[r2SCAN+SOC] Ir2TiVY (space group F222, no. 22): average DOS within approximately ±0.4 eV of the Fermi level = 0.712 states/eV per atom
[r2SCAN] Mo12PtSi3 (space group Pmmm, no. 47), neutral C_{i} center, 32-atom cell: average DOS within approximately ±0.4 eV of the Fermi level = 0.484 states/eV per atom
[r2SCAN] IrRhY2 (space group Fm-3m, no. 225), Au_{Ir} center, 1 in 8: average DOS within approximately ±0.4 eV of the Fermi level = 0.411 states/eV per atom
[r2SCAN] Pd7AuNi4Zn4 (space group Fd-3m), far pair: average DOS within approximately ±0.4 eV of the Fermi level = 0.671 states/eV per atom, spin polarization near the Fermi level = -60.21 %, net spin magnetisation per cell = 6.053 μ_B, largest local spin magnetic moment μ_spin = 0.792 μ_B
[PBEsol] Au3V (space group I4/mmm, no. 139): average DOS within approximately ±0.4 eV of the Fermi level = 0.873 states/eV per atom, largest local spin magnetic moment μ_spin = 2.200 μ_B
[r2SCAN] Cr3N4Nb4W (space group P4mm, no. 99): average DOS within approximately ±0.4 eV of the Fermi level = 0.340 states/eV per atom
[r2SCAN] PdSn2 (space group Fm-3m, no. 225) (remark: doubtful): average DOS within approximately ±0.4 eV of the Fermi level = 0.339 states/eV per atom
[PBEsol] CInSc2Y (space group P4/mmm, no. 123): average DOS within approximately ±0.4 eV of the Fermi level = 0.372 states/eV per atom, modulus of rigidity (Hill average) = 78.22 GPa, VRH-averaged elastic modulus E = 185.0 GPa, C11 = 204.4 GPa, C12 = 56.18 GPa, C13 = 33.83 GPa
[rMS-RPBEl] ordered Ta0.5Nb0.5N (space group P321, no. 150), As_{N} center (next to 2 Nb and 3 Ta), 1 in 18: average DOS within approximately ±0.4 eV of the Fermi level = 0.156 states/eV per atom
[HSE06] Nb3V8Mo (space group P3m1), Ta substituting for Nb (next to 4 Nb and 12 V), 1 in 9: average DOS within approximately ±0.4 eV of the Fermi level = 0.548 states/eV per atom
[r2SCAN] HfO8Ti2W (space group Cmmm, no. 65), neutral Hf_{Ti} center, 24-atom cell: average DOS within approximately ±0.4 eV of the Fermi level = 0.498 states/eV per atom
[PBEsol] MoP2 (space group Cmc21), F substituting for P (5-fold site), 1 in 24: average DOS within approximately ±0.4 eV of the Fermi level = 0.314 states/eV per atom
[vdW-DF-cx] Mg4Ag5Bi (space group P4/mmm) (remark: doubtful): average DOS within approximately ±0.4 eV of the Fermi level = 0.270 states/eV per atom
[HSE06] Bi4CaTi3 (space group Fmmm, no. 69), vanadium atom occupying a Ti lattice site (site 2 of 2), 1 in 12: average DOS within approximately ±0.4 eV of the Fermi level = 0.290 states/eV per atom
[r2SCAN+rVV10] CN2O3Ti6 (space group P-1, no. 2): average DOS within approximately ±0.4 eV of the Fermi level = 0.399 states/eV per atom
[r2SCAN+D3(BJ)] S4Se4TaW3 (space group Cm, no. 8), Sb_{Se} center (site 4 of 4), 1 in 8: average DOS within approximately ±0.4 eV of the Fermi level = 0.231 states/eV per atom